DFT results

We ran r2SCAN+rVV10 on lone potassium atom on a free-standing one-layer 1T-ZrS2 membrane with one missing S atom in the top face (where it lands from above) (remark: the spin state depends on the k-mesh) and found that its m_Hirshfeld(K) is 0.01 μB and its spin moment of the whole cell (N↑ − N↓) is 1 μB.
We ran r2SCAN+rVV10 on individual K atom on a free-standing 1H-WSe2 monolayer in which O occupies one Se site of the upper Se plane (where it lands from above) (remark: the spin state depends on the k-mesh) and found that its m_Hirshfeld(K) is 0.00 μB and its spin moment of the whole cell (N↑ − N↓) is 1 μB.
When individual K atom on a free-standing 1H-MoSe2 monolayer in which O occupies one Se site of the upper Se plane (where it lands from below) is calculated with r2SCAN+rVV10 (remark: the spin state depends on the k-mesh), the m_Hirshfeld(K) is 0.00 μB and the spin moment of the whole cell (N↑ − N↓) is 1 μB.
We ran r2SCAN+rVV10 on single K adatom on a free-standing pristine 1T-SnS2 monolayer (at the transition state for passing through) (remark: the spin state depends on the k-mesh) and found that its m_Hirshfeld(K) is 0.00 μB and its spin moment of the whole cell (N↑ − N↓) is 1 μB.
When one K atom on free-standing graphene with a divacancy whose 4 rim atoms are replaced by N (at the transition state for passing through) is calculated with r2SCAN+rVV10 (remark: the spin state depends on the k-mesh), the m_Hirshfeld(K) is 0.01 μB and the spin moment of the whole cell (N↑ − N↓) is 1 μB.